Calculated properties

gaseous GaH(OEt), name: ethoxohydridogallium by binary-encounter-Bethe (BEB) theory on G0W0 levels//ωB97X-D3(BJ) (remark: not checked against measurements) => ionization rate constant K_iz for Maxwellian electrons at T_e = 2 eV 3.9e-16 m³/s, ionization rate constant K_iz for Maxwellian electrons at T_e = 3 eV 2.7e-15 m³/s, ionization rate constant K_iz for Maxwellian electrons at T_e = 5 eV 1.6e-14 m³/s, ionization rate constant K_iz for Maxwellian electrons at T_e = 10 eV 7.9e-14 m³/s
β-silicon nitride, Ti_Si-C_Si pair, net spin moment: 0 μB for charge 0, 1 μB for charge -1, metastable defect configuration for charge 0 by DFT-HSE06 (remark: from an extrapolated curve; such barriers missed their lab check, and real ones can be far lower) => classical e⁻ capture barrier (CCD curve crossing, q_initial = 0) 1.65 eV
the reaction Si3H8* → SiH3SiH2SiH2* + H* on Co/Si-terminated CoSi(100) precovered with 3.4 CO per nm², 1.17 nm² cell by optB88-vdW//rev-vdW-DF2 (remark: not checked against measurements; it may split as it lands; an adsorbate has partly split) => Δ_rE for separately adsorbed species -0.56 eV
SiO2/Si(111) stack, Si dangling bond (backed by three Si, a centre of the Pb family) (charge +1; 1.5 Å into the Si from the interface; nearest its centre are Si at 0.0 Å, Si at 2.3 Å and Si at 2.3 Å) in a stack by PBEsol on HSE06 geometries (remark: atoms' shifts narrowly missed their lab check; one small model of the interface) => defect-induced O 1s BE shift without final-state effects (mean of 2 atoms 3.8 Å from the defect center) 0.33 eV, defect-induced Si 2p BE shift without final-state effects (mean of 3 atoms 3.9 Å from the defect center) 0.37 eV, defect-induced Si 2p BE shift without final-state effects (mean of 2 atoms 4.0 Å from the defect center) 0.34 eV, defect-induced initial-state Si 2p core-level shift for one atom 4.1 Å from the defect center 0.30 eV
clean anatase TiO2(101) surface, F atom (bonded to Mo; F-Mo 1.84 Å; one of 2 alike) of intact adsorbed MoF6, coverage = 0.86/nm2 by r2SCAN on r2SCAN+rVV10 geometries (remark: at best metastable, as a reacted form is lower) => F Bader charge (ground state) -0.51 e, F Bader charge (core-hole state, incl. hole charge) 0.07 e, extra electrons in the adsorbate's Bader volumes with the core hole relative to the ground state (overestimate of charge transfer) 0.34
zincblende indium(III) phosphide, V_In-Si_In pair, charge -1, spin 1/2, about C1 symmetry, nucleus: In with 4 P at 2.55 to 2.57 Å, 2.56 Å from the atom with the most spin by r2SCAN on HSE06 geometries (remark: the isotropic part lacks core polarization; in a test radical the isotropic part was over 25% off the all-electron value) => Fermi contact hyperfine parameter a of ¹¹⁵In -80.7 MHz, axial hyperfine parameter b for indium-115 (with A∥ = a + 2b) -1.51 MHz
Ti diffusion along the coincidence interface of Cu(111) with bcc Ta(110), commensurate 14:10 supercell, rotated 10.2°, with Ta strained 3.1%/-2.7% by DFT-PBEsol (remark: the same calculation in r2SCAN missed its lab check; an idealized interface) => segregation energy relative to the most stable site in bulk Cu (negative = favourable) -0.30 eV
m-hafnia, Ca_Hf-C_O pair, charge state 0, S = 1, O site with 3 Hf neighbors at 2.08 Å on average, approximate C1 symmetry by PBEsol on HSE06 geometries (remark: such values missed their lab check; not corrected for spin contamination; values under 150 MHz may be the supercell's) => ZFS parameter D (spin-spin only) 13908 MHz, magnitude of the zero-field splitting parameter E (spin-spin contribution only) 127 MHz